{"compound": "La7Sr", "space_group": "Fm-3m, #225", "method": "r²SCAN", "volume-specific absorption cross-section σ_abs/V of a small sphere in H₂O (400–700 nm) [μm²/μm³]": 16, "volume-specific absorption cross-section σ_abs/V of a small sphere in H₂O (700–1350 nm) [μm²/μm³]": 3.6}
{"compound": "Mn2LuGe2", "space_group": "I4/mmm, #139", "method": "r²SCAN", "volume-specific absorption cross-section σ_abs/V of a small sphere in H₂O (400–700 nm) [μm²/μm³]": 14, "volume-specific absorption cross-section σ_abs/V of a small sphere in H₂O (700–1350 nm) [μm²/μm³]": 5.7}